Computed values

gas-phase electron-impact dissociative ionization e + CF3CH2OCF2CHF2 → CHF2CF2OCH2⁺ + CF3 + 2e, parent molecule: 1,1,2,2-tetrafluoroethyl 2,2,2-trifluoroethyl ether
functional: PBE0-D3(BJ)//ωB97X-D3(BJ)
thermochemical threshold at 0 K: 11.80 eV

wurtzite ZnO, zinc-site potassium
functional: DFT-HSE06
remark: the host's gap may be too narrow; not checked against measurements
ε(0/1-) − E_v: 0.28 eV
E_c − ε(0/1-): 2.27 eV

tetragonal TiAlN2 (I41/amd), aluminum-site silver, alloy with ordered site occupancies
functional: optB86b-vdW on r2SCAN geometries
remark: not checked against measurements
E_sol(Ag), μ_Ag = E_bulk(Ag), μ_Al = E_bulk(Al): 5.34 eV

a-InGaZnO (In:Ga:Zn = 2:1:3), Zn atom (bonded to 4 O; to 5 O without the defect; 2.44 Å from the defect) at an O vacancy holding two H (charge +2; as one H on metal and a hydroxyl; the missing O was bonded to 1 In and 2 Zn; nearest metals Zn at 1.9 Å, In at 2.2 Å, Zn at 2.4 Å, In at 3.1 Å and Zn at 3.6 Å)
functional: DFT-r2SCAN
remark: such values missed their lab check; a learned potential made the glass
⁶⁷Zn C_Q: 51.7 MHz
quadrupolar asymmetry: 0.38

gas-phase dissociation Zr(CH2Ph)Cl3⁺ (rearranged) → ZrCl3⁺ + CH2Ph
functional: ωB97M-V//ωB97X-D3(BJ)
remark: not checked against measurements
dissociation energy (T = 0 K): 3.03 eV

wurtzite GaN with Sc on 16.7% of the cation sites, stress-free, one quasi-random Ga40Sc8N48 cell, single domain
functional: DFT-HSE06
remark: not checked against measurements
stress-form piezoelectric constant (e33): 1.17 C m⁻²
stress-form piezoelectric constant (e31): -0.47 C m⁻²
stress-form piezoelectric constant (e15): -0.27 C m⁻²
effective e31 of a clamped film: -0.89 C m⁻²

clean (110) facet of Mo, reaction MoO2Cl2 → MoOCl2* + O* at a full inhibitor layer of CF3COOH (bound by CF3COOH → C2OF3* + O* + ½ H2; 3.9 per nm²), 1.54 nm² surface unit cell
functional: rev-vdW-DF2//r2SCAN+rVV10
remark: not checked against measurements
final-state energy with products adsorbed, relative to reactants at infinite separation: -1.18 eV

amorphous InGaZnO4 with a low mass density of 4.75 g cm⁻³, Ga atom (bonded to 4 O; 3.24 Å from the defect) at an O vacancy holding one H (charge +1; as H on metal; the missing O was bonded to 2 In, 1 Ga and 1 Zn; nearest metals Zn at 2.1 Å, Ga at 2.2 Å, In at 2.6 Å, In at 2.7 Å and Ga at 3.3 Å)
functional: HSE06 on r2SCAN geometries
remark: such values missed their lab check; a learned potential made the glass
nuclear quadrupole coupling constant C_Q of ⁷¹Ga: -18.7 MHz